Simulation summary

clean TiN(100) surface, reaction [C5H4N]* + Ru(tmm)(CO)3 → [C5H4N]Ru(tmm)(CO)2* + CO (Ru(tmm)(CO)3 = tricarbonyl(trimethylenemethane)ruthenium) at a full inhibitor layer of pyridine (bound by pyridine → C5H4N* + ½ H2; 4.5 per nm²), 1.78 nm² cell | r2SCAN+rVV10 (remark: not checked against measurements; from a constrained structure, not a true saddle) | ΔE‡ relative to the separated reactants: 6.30 eV
amorphous SiO2 with 4.1 OH/nm², reaction [C4H10O3P]* + Mo(CO)6 → [C4H10O3P]Mo(CO)5* + CO at a full inhibitor layer of butylphosphonic acid (bound by BuPO3H2 + OH* → PC4H10O3* + H2O; 3.4 per nm²), less one molecule per cell,, 1.45 nm² cell | optB88-vdW//r2SCAN+rVV10 (remark: not checked against measurements; an unconfirmed saddle; one patch of a glass that a learned potential made; the slab has a lower form) | ΔE‡ relative to the separated reactants: 0.09 eV | activation barrier from the adsorbed state: 1.34 eV
clean Si(001)-(2×1), reaction BH3(g) → BH2* + H* (dissociative adsorption; BH2 goes to the Sb atom and H to the Si atom) at the two atoms of one dimer (bare Si and bare Sb), 2.36 nm² cell | RPBE//r2SCAN+rVV10 (remark: r2SCAN+rVV10 missed its lab check on barriers; a higher saddle may lie on the way) | ΔETS with reactants at infinite separation as reference: -0.23 eV
clean Ru(0001) surface, reaction CCTBA → Co2(CO)6* + C6H10* (CCTBA = dicobalt hexacarbonyl tert-butylacetylene), 1.01 nm² cell | r2SCAN+rVV10 (remark: this method missed its lab check on barriers; a higher saddle may lie on the way; crowded by its periodic images; the saddle covers only part of the step; the saddle may be that of another motion) | ΔE‡ relative to the separated reactants: -6.77 eV
amorphous HfO2 with 6.7 OH/nm², reaction O-[C4H12NSi]* + Hf(NEtMe)4 → O-Hf(NEtMe)3* + [C4H12NSi]NEtMe (Hf(NEtMe)4 = tetrakis(ethylmethylamido)hafnium) at a full inhibitor layer of bis(dimethylamino)dimethylsilane (bound by SiMe2(NMe2)2 + H* → SiC4H12N* + C2H7N; 1.7 per nm²), 1.19 nm² cell | HSE06-D3(BJ)//r2SCAN+rVV10 (remark: not checked against measurements; a higher saddle may lie on the way; from a constrained structure, not a true saddle; one patch of a glass that a learned potential made; other bonds change too; the true top may be higher) | ΔE‡ relative to the separated reactants: 0.96 eV | activation barrier from the adsorbed state: 2.10 eV
clean Pt(111) surface, reaction Mo(C6H6)2 → C12H11Mo* + H* (by C-H scission), 1.07 nm² cell | optB88-vdW//r2SCAN+rVV10 (remark: r2SCAN+rVV10 missed its lab check on barriers; crowded by its periodic images; its electronic state is in doubt) | ΔE‡ relative to the separated reactants: -1.45 eV
amorphous Si3N4 with 4.3 NH2 and 4.3 NH per nm², reaction Mo(CO)6 → Mo(CO)5* + CO at a full inhibitor layer of HCOOH (bound by HCOOH + NH2* → CHO2* + NH3; 4.3 per nm²), less one molecule per cell,, 1.16 nm² cell | rev-vdW-DF2//r2SCAN+rVV10 (remark: not checked against measurements; its edge-sharing tetrahedra may be unusually reactive; one patch of a glass that a learned potential made; the slab has a lower form) | ΔE‡ relative to the separated reactants: 0.85 eV | activation barrier from the adsorbed state: 1.39 eV | transition-state destabilization by the inhibitor (positive if raised), inhibited minus uninhibited surface at their respective best sites: 0.19 eV | E(adsorbed products) − E(separated reactants): 0.20 eV | reaction energy including product desorption, relative to the separated reactants: 0.44 eV
hydrogenated amorphous carbon with 36 atomic percent hydrogen (simulated as C96H54), reaction C=C + H2O → C(OH)-CH of one molecule with one C=C bond, mean over 3 typical bonds | r2SCAN+rVV10 (remark: barely checked against measurements; the glass is a bond-switching model; probably about 0.2 eV too low, to judge by coupled cluster on molecules) | transition-state energy relative to the gas-phase molecule and pristine glass: 2.56 eV | E_act with respect to the molecule's most favorable state next to the bond: 2.53 eV
clean Mo(110) surface, reaction MoCl5 → MoCl4* + Cl* at a full inhibitor layer of CF3COOH (bound by CF3COOH → C2OF3* + O* + ½ H2; 3.9 per nm²), 1.54 nm² cell | r2SCAN+rVV10 (remark: not checked against measurements; from a constrained structure, not a true saddle; the inhibitors move aside, over an unknown barrier) | ΔE‡ relative to the separated reactants: -0.84 eV
clean W(110) surface, reaction [S]* + Mo(NMe2)4 → NMe2* + [S]Mo(NMe2)3* (Mo(NMe2)4 = tetrakis(dimethylamido)molybdenum) at a full inhibitor layer of butanethiol (bound by BuSH → C4H9* + S* + ½ H2; 2.7 per nm²), 1.48 nm² cell | rev-vdW-DF2//r2SCAN+rVV10 (remark: not checked against measurements; the top may be a constrained point on the way into the layer) | ΔE‡ relative to the separated reactants: 0.02 eV
amorphous Al2O3 with 7.2 OH per nm², reaction phenol → OPh* + H* (by O-H scission), 1.11 nm² cell | rev-vdW-DF2//r2SCAN+rVV10 (remark: r2SCAN+rVV10 missed its lab check on barriers; a lower path may exist; one patch of a glass that a learned potential made; the slab has a lower form) | ΔE‡ relative to the separated reactants: -0.43 eV
amorphous Ta2O5 with 4.7 OH per nm², reaction Ru(tmm)(CO)3 → Ru(tmm)(CO)2* + CO (Ru(tmm)(CO)3 = tricarbonyl(trimethylenemethane)ruthenium) at a full inhibitor layer of ethanol (bound by EtOH + OH* → C2H5O* + H2O; 4.7 per nm²), less one molecule per cell,, 1.27 nm² cell | ωB97M-V//r2SCAN+rVV10 (remark: not checked against measurements; a higher saddle may lie on the way; from a constrained structure, not a true saddle; one patch of a glass that a learned potential made; the constraint may raise the top; the slab has a lower form) | ΔE‡ relative to the separated reactants: 2.82 eV | activation barrier from the adsorbed state: 3.54 eV | transition-state destabilization by the inhibitor (positive if raised), inhibited minus uninhibited surface at their respective best sites: 2.18 eV
amorphous MgSiO3, reaction Si-O + NH3 → Si-NH2 + H-O of one molecule with one Si-O bond, at one 1.63 Å bond picked as typical, with the attacked Si bonded to 4 O, and the leaving O to 2 Si at an angle of 125° to the bond | rev-vdW-DF2 on r2SCAN+rVV10 geometries (remark: barely checked against measurements; a learned potential made the glass; other bonds change too; probably about 0.2 eV too low, to judge by coupled cluster on molecules; the search is unsure in glasses with a metal) | transition-state energy relative to the gas-phase molecule and pristine glass: 2.85 eV
TiO2 in the amorphous state, reaction Ti-O + NH3 → Ti-NH2 + H-O of one molecule with one Ti-O bond, at one 1.78 Å bond picked for a low transition state, with the attacked Ti bonded to 5 O, and the leaving O to 2 Ti at an angle of 131° to the bond | PBE0-D3(BJ) on r2SCAN+rVV10 geometries (remark: barely checked against measurements; a learned potential made the glass; other bonds change too; probably about 0.2 eV too low, to judge by coupled cluster on molecules; the search is unsure in glasses with a metal; the attacked bond doesn't fully break) | transition-state energy relative to the gas-phase molecule and pristine glass: 0.43 eV | E_act with respect to the molecule's most favorable state next to the bond: 1.02 eV
a-Si:H with C_H = 10 at.% (simulation cell: H12Si108), reaction Si-H + H2 → Si-H + H2 of one molecule with one Si-H bond, lowest found in a search over such bonds | r2SCAN on r2SCAN+rVV10 geometries (remark: barely checked against measurements; a learned potential made the glass; some cells of the glass have a lower form; probably about 0.2 eV too low, to judge by coupled cluster on molecules; a higher saddle may lie on the way) | transition-state energy relative to the gas-phase molecule and pristine glass: 2.00 eV
hydrogen-free a-SiOC containing 9 at.% carbon (Si42C10O64 cell), reaction Si-C + NH3 → Si-NH2 + H-C of one molecule with one Si-C bond, at one 1.89 Å bond picked as typical, with the attacked Si bonded to 3 O and 1 C, and the leaving C to 4 Si at angles of 107°, 114° and 117° to the bond | r2SCAN+rVV10 (remark: barely checked against measurements; the glass is a bond-switching model; probably about 0.2 eV too low, to judge by coupled cluster on molecules) | transition-state energy relative to the gas-phase molecule and pristine glass: 2.83 eV
hydroxylated monoclinic ZrO2 (-111) surface with a bridging OH density of 4.5 nm⁻², reaction O-H* + MoCl5 → O-MoCl4* + HCl at a full inhibitor layer of butylphosphonic acid (bound by BuPO3H2 + OH* → PC4H10O3* + H2O; 4.5 per nm²), less one molecule per cell,, 1.33 nm² cell | rev-vdW-DF2//r2SCAN+rVV10 (remark: not checked against measurements; an unconfirmed saddle; the reference layer relaxed to a lower form) | ΔE‡ relative to the separated reactants: 1.06 eV | activation barrier from the adsorbed state: 1.68 eV | transition-state destabilization by the inhibitor (positive if raised), inhibited minus uninhibited surface at their respective best sites: 2.76 eV
clean NiAl(110) surface, reaction MoO2Cl2 → MoOCl2* + O*, 0.92 nm² cell | rev-vdW-DF2//r2SCAN+rVV10 (remark: r2SCAN+rVV10 missed its lab check on barriers; other bonds change too) | ΔE‡ relative to the separated reactants: -1.64 eV
hydrogenated amorphous silicon carbonitride (a-SiCN:H, 39 at.% H, Si36N22C28H54 cell), reaction Si-CH3 + HF → Si-F + CH4 of one molecule with one Si-CH3 bond, at one 1.87 Å bond picked for a low transition state, with the attacked Si bonded to 2 N and 2 C, and the leaving C to 3 H and 1 Si at angles of 110°, 111° and 113° to the bond | r2SCAN+rVV10 (remark: barely checked against measurements; the glass is a bond-switching model; other bonds change too; probably about 0.2 eV too low, to judge by coupled cluster on molecules) | transition-state energy relative to the gas-phase molecule and pristine glass: 1.01 eV | E_act with respect to the molecule's most favorable state next to the bond: 1.79 eV
hydroxylated (0001) surface of wurtzite ZnO with 5.6 bridging OH groups per nm², reaction O-H* + SiMe3(NMe2) → O-SiMe3* + HNMe2 (SiMe3(NMe2) = (dimethylamino)trimethylsilane), 1.08 nm² cell | HSE06-D3(BJ)//r2SCAN+rVV10 (remark: r2SCAN+rVV10 missed its lab check on barriers; a lower path may exist; the polar slab has an unscreened field) | ΔE‡ relative to the separated reactants: 0.01 eV
amorphous SiBCN containing 8 atomic percent hydrogen (modeled as Si28B24N54C8H10), reaction B-N + NH3 → B-NH2 + H-N of one molecule with one B-N bond, at one 1.44 Å bond picked as typical, with the attacked B bonded to 2 N and 1 C, and the leaving N to 2 B and 1 Si at angles of 98° and 129° to the bond | PBE0-D3(BJ) on r2SCAN+rVV10 geometries (remark: barely checked against measurements; the glass is a bond-switching model; this glass's gap and easiest reactions may be those of defects; probably about 0.2 eV too low, to judge by coupled cluster on molecules; the attacked bond doesn't fully break) | transition-state energy relative to the gas-phase molecule and pristine glass: 0.72 eV | E_act with respect to the molecule's most favorable state next to the bond: 1.26 eV
amorphous Hf2Si2O5N2, reaction Si-O + H2O → Si-OH + H-O of one molecule with one Si-O bond, at one 1.59 Å bond picked as typical, with the attacked Si bonded to 4 O, and the leaving O to 1 Si and 1 Hf at an angle of 129° to the bond | PBE0-D3(BJ) on r2SCAN+rVV10 geometries (remark: barely checked against measurements; a learned potential made the glass; probably about 0.2 eV too low, to judge by coupled cluster on molecules; the search is unsure in glasses with a metal; the attacked bond doesn't fully break) | transition-state energy relative to the gas-phase molecule and pristine glass: 2.02 eV
amorphous SiOCN containing 11 atomic percent hydrogen (modeled as Si40O40N18C10H14), reaction Si-N + H2 → Si-H + H-N of one molecule with one Si-N bond, at one 1.75 Å bond picked for a low product, with the attacked Si bonded to 2 O and 2 N, and the leaving N to 3 Si at angles of 125° and 126° to the bond | r2SCAN on r2SCAN+rVV10 geometries (remark: barely checked against measurements; the glass is a bond-switching model; probably about 0.2 eV too low, to judge by coupled cluster on molecules) | transition-state energy relative to the gas-phase molecule and pristine glass: 2.36 eV | E_act with respect to the molecule's most favorable state next to the bond: 2.41 eV
Si(100)-(2×1), with one H on each dimer atom, reaction Si-H* + Mo(NMe2)4 → Si-Mo(NMe2)3* + HNMe2 (Mo(NMe2)4 = tetrakis(dimethylamido)molybdenum), 1.18 nm² cell | optB88-vdW//r2SCAN+rVV10 (remark: r2SCAN+rVV10 missed its lab check on barriers; a higher saddle may lie on the way) | ΔE‡ relative to the separated reactants: -0.15 eV
Si40C44H60 model of a-SiC:H at 42 at% H, reaction Si-CH3 + HF → Si-F + CH4 of one molecule with one Si-CH3 bond, mean over 3 typical bonds | r2SCAN on r2SCAN+rVV10 geometries (remark: barely checked against measurements; the glass is a bond-switching model; probably about 0.2 eV too low, to judge by coupled cluster on molecules) | transition-state energy relative to the gas-phase molecule and pristine glass: 1.75 eV | E_act with respect to the molecule's most favorable state next to the bond: 1.71 eV